Calculated properties

[r2SCAN] melt-quenched amorphous InGaZnO4 (quench rate 270 K/ps), O atom (of a hydroxyl; neighbours Ga at 2.05 Å (which has 5 O), Ga at 2.10 Å (5 O), Zn at 2.18 Å (4 O); H at 0.966 Å; 0.97 Å from the defect) at interstitial H (charge -1; as a hydroxyl; nearest metals Ga at 2.5 Å, Ga at 2.6 Å, Zn at 2.6 Å, Ga at 2.8 Å and Zn at 2.9 Å) (remark: such values missed their lab check; a learned potential made the glass; it may ionize in a larger cell; metals trap two of the electrons, and in HSE06 such forms are almost never as stable as charge +1): quadrupole coupling C_Q of ¹⁷O = -6.74 MHz, field-gradient asymmetry η = 0.58